Q: What does HSE06-D3(BJ)//r2SCAN+rVV10 with a ωB97M-V cluster correction give for the reaction O-H* + GeCl4 + NH3 → O-GeCl3* + NH3·HCl (first ligand exchange) on (101)-oriented alpha-cristobalite SiO2 with a silanol number of 4.9 OH/nm2 (all single silanols) (1.63 nm² cell) (remark: not checked against measurements)?
A: The coadsorption energy of the two molecules before reaction (negative when bound) is -1.20 eV and the E(adsorbed products before desorption) − E(separated reactants) is -1.79 eV.